Compound & System & Theory & Remark & Result \\
\hline
Pt segregated at the Σ5 (210)[001] symmetric tilt grain boundary in fcc Rh & one solute per 0.81 nm² of boundary area & RPBE & only its sign in r2SCAN was checked against measurements & Δ(2γ_int) per solute atom in the Rice-Wang model, solute at its most stable site on either fracture surface (negative = embrittling) -0.18 eV \\
hafnium at the coincidence-lattice interface of molybdenum (110) with the tantalum-terminated (0001) face of WC-type TaN & A = 1.05 nm² per solute, coincidence lattice of 15:14 surface meshes, azimuthal rotation 0.4°, TaN strained by 1.4% and -0.7% & DFT-PBEsol & the same calculation in r2SCAN missed its lab check; an idealized interface, with no sites tried inside the TaN & solute-induced change in the work of separation per solute atom in the Rice-Wang model, solute on the TaN side after fracture (negative = embrittling) 0.90 eV \\
Al-substituting Mn at the [001] symmetric tilt Σ5 (210) grain boundary in CsCl-type NiAl & one solute per 0.73 nm² of boundary area & DFT-PBEsol & not checked against measurements & Rice-Wang change in cleavage work per impurity atom (negative when embrittling), impurity left in place on cleavage 0.47 eV \\
Si atom at the Σ3 twist boundary on the (110) plane of bcc W & one solute per 0.85 nm² of boundary area & DFT-r2SCAN & only its sign was checked against measurements & Δ(2γ_int) per solute atom in the Rice-Wang model, solute at its most stable site on either fracture surface (negative = embrittling) -1.33 eV; Δ(2γ_int), solute at its most stable site on either fracture surface -0.25 J m⁻² \\
hydrogen at the coincidence-lattice interface of copper (111) with the nitrogen-terminated (0001) face of WC-type TaN & A = 0.66 nm² per solute, coincidence lattice of 4:3 surface meshes, azimuthal rotation 30°, TaN strained by -0.6% and -0.6% & RPBE & the same calculation in r2SCAN missed its lab check; an idealized interface, with no sites tried inside the TaN; the fracture surfaces are metastable & solute-induced change in the work of separation per solute atom in the Rice-Wang model, solute on the TaN side after fracture (negative = embrittling) -0.94 eV \\
Co at the Σ7 (321)[-111] symmetric tilt grain boundary in fcc Ir & one solute atom per 0.83 nm² & DFT-r2SCAN & only its sign was checked against measurements & Δ(2γ_int) per solute atom in the Rice-Wang model, solute at its most stable site on either fracture surface (negative = embrittling) -0.70 eV; Δ(2γ_int), solute at its most stable site on either fracture surface -0.14 J m⁻² \\
Ag at the Mo(110)/bcc Ta(110) coincidence interface & areal solute density 1/0.63 nm⁻², commensurate 9:8 surface cells, θ = 19.5°, ε(Ta) = 1.1%, 1.1% & DFT-r2SCAN & this method missed its lab check; an idealized interface, with no sites tried inside the Ta; an atom of the conductor has entered the other material & Δ(2γ_int) per solute atom in the Rice-Wang model, solute on the Ta fracture surface (negative = embrittling) -2.80 eV; work of separation with solute minus that without, per area (solute on the Ta side of the fracture) -0.71 J m⁻² \\
Cl-for-Ti substitutional defect at the coincidence heterointerface between C54 TiSi$_2$(001) and N-terminated wurtzite AlN(000$\bar{1}$) & one solute atom per 0.79 nm², matched at 4:9 surface cells, rotated by 0.1°, AlN strained by 2.5% and 1.9%, with a the shortest axis and c the longest & DFT-r2SCAN & this method missed its lab check; an idealized interface, with no sites tried inside the AlN; may depend strongly on the coverage; the conductor would break within itself first; the fracture surfaces are metastable & solute-induced change in the work of separation per solute atom in the Rice-Wang model, solute on the TiSi$_2$ side after fracture (negative = embrittling) -4.45 eV; ΔW$_{sep}$ (solute on the TiSi$_2$ fracture surface) -0.91 J m⁻² \\